At the r2SCAN meta-GGA level, monoclinic Ca3Hf2N6Zr [C2/m] shows a closest Hf–N contact distance of 2.24 Å, a closest Zr–N contact distance of 2.25 Å and a closest Ca–N contact distance of 2.47 Å.

According to r²SCAN+rVV10, Gd2TeS2 [P-3m1] (at 300 K) has a third- to second-order force ratio F3/F2 in percent at classical thermal displacements of 19, a four-phonon scattering as a percentage of all scattering of heat-carrying phonons of 9 and a coherences' conductivity κC as a percentage of total lattice thermal conductivity of 2.

At the r2SCAN meta-GGA level, orthorhombic bismuth metaphosphate (BiP3O9) [C2221] shows an electronic dielectric constant of 3.00, a lattice contribution to the static dielectric constant of 10.2, an index of refraction of 1.73, a linear birefringence of 0.034, a normal-incidence reflectivity from ε∞ of 0.072 and a clamped-ion polarisability of 16.6 Å³ per formula unit.

At the r2SCAN meta-GGA level, cubic Cu3La3Sb4 [I-43d] (at 600 K) shows a lattice thermal conductivity (kL) of 1.3 W/m-K, a monoisotopic lattice thermal conductivity of 1.4 W/m-K, a κL at 100 nm grain size of 1.1 W/m-K, a thermal diffusivity of the lattice of 0.76 mm²/s, an isochoric heat capacity Cv of 1.70 MJ/(m³ K) and an anharmonic phonon line width in % of frequency (heat-capacity-weighted average) of 2.6.

According to r2SCAN meta-GGA, antiperovskite BiCa3N has a constant-volume temperature coefficient of the bandgap at 300 K of 0.04 meV/K, a fixed-lattice el-ph contribution to ΔEg(ZPR) of -38 meV and a phonon-induced band gap shift at 300 K (fixed lattice, including zero-point motion) of -22 meV.

At the r2SCAN meta-GGA level, Hg-1223 (Hg-1223) shows an average self-force constant of Ba of 107 N/m, an average self-force constant of Ca of 115 N/m, an average self-force constant of Cu of 231 N/m, an average self-force constant of Hg of 243 N/m and an average self-force constant of O of 140 N/m.

According to r2SCAN meta-GGA, fergusonite lutetium niobate has an average self-force constant of Lu of 211 N/m, an average self-force constant of Nb of 596 N/m and an average self-force constant of O of 227 N/m.

At the r2SCAN meta-GGA level, orthorhombic O7Ti2Zn3 [Cmc21] shows a 11 component of the elastic stiffness tensor in Voigt notation of 305 GPa, a 12 component of the elastic stiffness tensor in Voigt notation of 118 GPa, a 13 component of the elastic stiffness tensor in Voigt notation of 141 GPa, a 22 component of the elastic stiffness tensor in Voigt notation of 271 GPa, a 23 component of the elastic stiffness tensor in Voigt notation of 91.5 GPa and a 33 component of the elastic stiffness tensor in Voigt notation of 280 GPa.

According to r2SCAN meta-GGA, orthorhombic AsRuSb [Pmn21] has an upper limit of the phonon spectrum of 299 cm⁻¹, a maximum longitudinal phonon frequency at the Gamma point of 298 cm⁻¹, a first moment of the normalized phonon density of states of 184 cm⁻¹, a first-moment Debye temperature of 353 K, a widest gap in the phonon density of states of 0 cm⁻¹ and a zero-point energy of 34.2 meV atom⁻¹.

According to r2SCAN meta-GGA, AgCrZrSe4 [Imma] has an average volume per atom of 23.8 A^3/atom.

According to r²SCAN+rVV10, stannite Ag2SnTe4Zn has a phonon free energy Fph(50 K) of 18 meV atom⁻¹, a phonon free energy Fph(100 K) of 9 meV atom⁻¹, a phonon free energy Fph(200 K) of -22 meV atom⁻¹, a phonon free energy Fph(298 K) of -65 meV atom⁻¹, a phonon free energy Fph(600 K) of -240 meV atom⁻¹ and a phonon free energy Fph(1000 K) of -533 meV atom⁻¹.

According to r²SCAN+U, monoclinic CoMnO6Sc2 [P21/c] has an average self-force constant of Co of 211 N/m, an average self-force constant of Mn of 477 N/m, an average self-force constant of Sc of 211 N/m and an average self-force constant of O of 206 N/m.

According to r2SCAN meta-GGA, SrMg2Cu2Ge2 [R-3m] has a ħΩ_p of 3.7 eV, a root-mean-square Fermi velocity of 0.68 ×10⁶ m/s, an ω_log of 16 meV, an α²F(ω)/ω-weighted RMS phonon energy of 19 meV, an Eliashberg function moment 2∫ω α²F(ω) dω of 82 meV² and a median phonon energy weighted by α²F(ω)/ω of 15 meV.

At the r²SCAN+U level, double perovskite CoLa2O6Ru (remark: without LO-TO splitting) shows a top zone-centre optical mode of 660 cm⁻¹.

According to r2SCAN meta-GGA, cubic AlIrTiZn [F-43m] has a maximum TSM electromechanical coupling k² of 0.6 %, a maximum effective transverse piezoelectric coefficient e31,f of 0.57 C m⁻² and a largest energy harvesting figure of merit e31,f²/ε of 0.7 GPa.

According to r2SCAN meta-GGA, rhombohedral KLi6O6Ta [R-3m] has a static dielectric constant ε0 of 11.1.